Calculated properties

InTaC2 (No. 186), keeping the InVC2 lattice | DFT-PBEsol | mean distance to the nearest neighbour 2.000 Å | mean distance from the Ta site to its 4 nearest neighbours 2.017 Å
Ga6PAs2Sb3 (No. 156) | PET-OMat-S (machine-learned potential) | formation energy -0.20 eV/atom